DFT results

amorphous InGaZnO4 of low density (4.75 g/cm³), In atom (bonded to 5 O; to 6 O without the defect; 2.43 Å from the defect) at an O vacancy (charge +2; the missing O was bonded to 3 In and 1 Ga; nearest metals In at 2.0 Å, Ga at 2.2 Å, In at 2.4 Å, In at 2.8 Å and Zn at 3.5 Å) by r2SCAN (remark: such values missed their lab check, which had only other elements; a learned potential made the glass; the sign means little, as η is near 1) => quadrupole coupling C_Q of ¹¹⁵In 107 MHz, field-gradient asymmetry η 0.96